DFT results

ZrSi5N8 (Pm), +3% biaxial strain in the (010) plane, other dimensions held by DFT (PBE) → mean NN distance 1.794 Å, distance from silicon to the closest atom in its first coordination shell 1.729 Å, first-shell Si bond distance (max.) 1.894 Å
monoclinic Sn2HfGeN4 (Cm, No. 8), [100]–[010] shear strain: +3.6% by HSE06@PBE → calculated electronic band gap 1.92 eV